Computed values

At the PET-OMat-S (machine-learned potential) level, HgPb3Te4 (P1, triclinic) (ordered P1 structure with 46% unlike-atom pairs) shows a polycrystalline transverse sound velocity of 1.287 km/s and a Debye temperature from elastic wave velocities of 129.4 K.

According to PET-OMat-S (machine-learned potential), Ag3CrTe4 (Ima2, orthorhombic) has a polycrystalline transverse sound velocity of 1.031 km/s and a Debye temperature from elastic wave velocities of 113.0 K.

According to PET-OMat-S (machine-learned potential), PbLi2GeS3Se (Cmm2, orthorhombic) (ordered Cm structure with 44% unlike-atom pairs) has a polycrystalline transverse sound velocity of 1.504 km/s and a Debye temperature from elastic wave velocities of 177.1 K.

At the GGA-PBEsol level, SiGe2 (C2221, orthorhombic) shows a polycrystalline transverse sound velocity of 3.233 km/s and a Debye temperature from elastic wave velocities of 394.4 K.

At the SOGGA level, BaSrPb2Te4 (P2/m) shows a polycrystalline transverse sound velocity of 1.771 km/s and a Debye temperature from elastic wave velocities of 178.1 K.

At the PET-OMAD-S (machine-learned potential) level, K2AlGaSe4 (P1) shows a polycrystalline transverse sound velocity of 1.587 km/s and a Debye temperature from elastic wave velocities of 171.0 K.

According to GGA-PBEsol, Fe4ZrHf (P-3m1, trigonal) has a polycrystalline transverse sound velocity of 2.810 km/s and a Debye temperature from elastic wave velocities of 390.9 K.

At the r²SCAN level, GaFeNi2N (P4/mmm, tetragonal) shows a polycrystalline transverse sound velocity of 3.267 km/s and a Debye temperature from elastic wave velocities of 494.1 K.